First-principles data

Task: estimate the r2SCAN+rVV10 result for the TiN/o-Hf0.5Zr0.5O2/TiN stack in short circuit ((001)-oriented Pca2_1 film, Ti-terminated (111) electrodes) (8 cation planes thick, ordered alloy, rock-salt TiN strained to fit the film, abrupt single-domain model, polarization counted from cubic fluorite, with Y in place of all the outermost cations and 1/2 O removed for each outermost cation at its top interface, polarized toward the top interface, at the interface that the polarization points toward) (remark: not checked against measurements; the film reconstructed here).
Answer: O(film)–Ti(electrode) contacts per unit interface area 11.4 per nm², min. contact length (film O to electrode Ti) 2.09 Å, average O(film)–Ti(electrode) contact distance 2.17 Å, Y(film)–Ti(electrode) contacts per unit interface area 27.8 per nm², min. contact length (film Y to electrode Ti) 3.05 Å and average Y(film)–Ti(electrode) contact distance 3.48 Å